We ran DFT (r2SCAN) on Zr4CdZn2 in Cmmm and found that its volume per atom is 19.8 Å3/atom. When Li2AgAsSe4 in Pmn21 is calculated with hybrid DFT (HSE06), the calculated Eg is 2.01 eV. We ran r²SCAN+rVV10 on tricalcium diantimonide (Ca3Sb2) in I-4 (no spin) and found that its density is 3.84 g/cm³ and its E_coh is 3.57 eV per atom. When Fe3V3O8 in R-3m is calculated with DFT (r2SCAN), the volume per atom is 10.5 Å3/atom.